DFT results

Formula; Case; Functional; Remark; Bader charge on Hf at the site of attack [e]; Bader effective charge of the departing N atom [e]; Bader effective charge of the attacking H atom from the molecule [e]; Bader effective charge of the H atom that undergoes transfer [e]
a-Hf2Si2O5N2; reaction Hf-N + H2 → Hf-H + H-N of one molecule with one Hf-N bond, saddle-point configuration for scission of one 2.46 Å bond selected as typical, 5 O and 3 N on the attacked Hf, 1 Si and 3 Hf on the outgoing N, whose other bonds start at 94°, 94° and 127° to it; r2SCAN+rVV10; "a learned potential made the glass; a higher saddle may lie on the way"; 2.45; -1.79; -0.41; 0.32